r²SCAN+rVV10 predicts that KAg₂PrI₆ (space group C2) has a hydrogenic donor binding energy of 278.1 meV, an effective donor Bohr radius aD of 3.8 Å and a total (electronic + ionic) dielectric constant ε0 for screening of a point charge of 7.4. r2SCAN meta-GGA predicts that Ba2ZnWO6 (space group Fm-3m) has a hydrogenic donor binding energy of 47.1 meV, an effective donor Bohr radius aD of 4.8 Å and a total (electronic + ionic) dielectric constant ε0 for screening of a point charge of 32.3. r2SCAN meta-GGA gives AgCuCdSiS₄ (space group I4̄) a hydrogenic donor binding energy of 35.1 meV, an effective donor Bohr radius aD of 21.8 Å and a total (electronic + ionic) dielectric constant ε0 for screening of a point charge of 9.4. r²SCAN+rVV10 predicts that Mg₂ZnAs₂ (space group P3m1) has a hydrogenic donor binding energy of 5.8 meV, an effective donor Bohr radius aD of 49.8 Å and a total (electronic + ionic) dielectric constant ε0 for screening of a point charge of 24.7.